1. Cd segregated at the Σ9 (221)[1-10] symmetric tilt grain boundary in fcc Al, on an Al site at a distance of 0.6 Å from the grain boundary plane, 1 solute atom per 0.96 nm² of boundary: r²SCAN (remark: this method missed its lab check) solute segregation energy, referenced to a substitutional site in bulk Al (negative values favour segregation) -0.28 eV